DFT results

Calculations on YSc4InN6 (P3m1) with rMS-RPBEl yield a mean electron mass of 0.36 m_e.